At the r2SCAN+rVV10 level, the (010) surface of ordered Ga0.6Al0.4As0.6Sb0.4 (space group #8) (6.2 Å film) shows an E_vac − E_CBM of 4.83 eV. At the TASK level, the (11-20) surface of MgCdZnSe3 (space group #156) (10.4 Å film) shows an E_vac − E_CBM of 2.89 eV.